DFT results

DFT-r2SCAN gives Cs2Ca2SbBi (P4mm) (remark: doubtful) a hole effective mass mh* harmonically averaged over directions of 2.469 mₑ.
DFT (LDA) predicts that As2 Hg1 (P-3m1) has a frequency of the lowest Γ-point optical mode (negative values denote imaginary frequencies) of 71.99 cm⁻¹.
PET-OMAD-S (machine-learned potential) predicts that MgPt6Cu (Fm-3m) has a volume of 15 A^3/atom.
DFT-HSE06 gives Ag1 Hf2 Pd3 (P4mm) (-0.5% uniaxial strain parallel to [001]) a frequency of the lowest Γ-point optical mode (negative values denote imaginary frequencies) of 77.00 cm⁻¹.
DFT-HSE06 predicts that MgCd4O5 (I-4) (-2.25% uniaxial strain along [001]) has a calculated lowest direct band-gap energy E_dir of 1.626 eV, an energy relative to the unstrained structure of 0.799 meV/atom and a uniaxial normal stress (compression negative) of -0.702 GPa.
TPSS gives Hf1 Nb1 Zn6 (P4/mmm) a density of states within about 0.2 eV of the Fermi energy of 0.481 states/eV per atom.
HSE03 gives Al1 As1 Ga2 P2 (P-3m1) (external pressure of 6 GPa) a density of states within about 0.2 eV of the Fermi energy of 0.287 states/eV per atom.
PET-OMat-S (machine-learned potential) predicts that AgF2 (silver difluoride) (P2_1/c) (+1% isotropic strain within the (001) plane) has a frequency of the lowest Γ-point optical mode (negative values denote imaginary frequencies) of 58.43 cm⁻¹.